First-principles data

HSE06 predicts that AgIn2SnBi in P3m1, no. 156 (remark: without LO-TO splitting) has a top optical phonon of 128 cm-1.